Calculated properties

1. copper chromium diselenide [R3m]: r2SCAN nearest neighbours (Cu–Se) 2.32 Å, nearest neighbours (Cr–Se) 2.51 Å
2. CuIrO4 [Cmmm]: r2SCAN nearest neighbours (Ir–O) 1.86 Å, nearest neighbours (Cu–O) 1.94 Å
3. Sb2SeS2 [Pnma]: r²SCAN+rVV10 nearest neighbours (Sb–S) 2.47 Å, nearest neighbours (Sb–Se) 2.58 Å
4. FeWTe2 [P3m1]: r²SCAN+rVV10 nearest neighbours (Fe–W) 2.39 Å, nearest neighbours (Fe–Te) 2.49 Å
5. SrCaPdAl [R3m]: r²SCAN+rVV10 nearest neighbours (Pd–Al) 2.50 Å, nearest neighbours (Ca–Al) 3.16 Å, nearest neighbours (Sr–Pd) 3.34 Å
6. TiSeS [P6_3mc]: r²SCAN+rVV10 nearest neighbours (Ti–S) 2.41 Å, nearest neighbours (Ti–Se) 2.56 Å
7. Ti4TaN4 [I4/m]: r2SCAN nearest neighbours (Ti–N) 2.07 Å, nearest neighbours (Ta–N) 2.13 Å
8. Sc7Ge2Te2 [Imm2]: r2SCAN nearest neighbours (Sc–Ge) 2.72 Å, nearest neighbours (Sc–Te) 2.85 Å
9. Ag2Mg3Br8 [C2/m]: r²SCAN+rVV10 nearest neighbours (Ag–Br) 2.60 Å, nearest neighbours (Mg–Br) 2.64 Å
10. Ca3Si8P14 [P2_1/c]: r2SCAN nearest neighbours (P–P) 2.19 Å, nearest neighbours (Si–P) 2.22 Å, nearest neighbours (Ca–P) 2.92 Å
11. CsTbP4O12 [P2_1]: r2SCAN nearest neighbours (P–O) 1.47 Å, nearest neighbours (Tb–O) 2.30 Å, nearest neighbours (Cs–O) 2.99 Å
12. Ba6Pd2Ga [Fmmm]: r²SCAN+rVV10 nearest neighbours (Ba–Pd) 3.26 Å, nearest neighbours (Ba–Ga) 3.39 Å
13. Y3ZnC3 [Pmma]: r²SCAN+rVV10 nearest neighbours (C–C) 1.31 Å, nearest neighbours (Zn–C) 2.05 Å, nearest neighbours (Y–C) 2.36 Å
14. Ni2Co3O8 [C2/m]: r2SCAN nearest neighbours (Co–O) 1.82 Å, nearest neighbours (Ni–O) 1.88 Å
15. ordered ZnGeAs1.5P0.5 [C2]: r2SCAN nearest neighbours (Ge–P) 2.35 Å, nearest neighbours (Zn–P) 2.36 Å, nearest neighbours (Ge–As) 2.43 Å
16. yttrium monoxide [P-3m1]: r²SCAN+rVV10 nearest neighbours (Y–O) 2.22 Å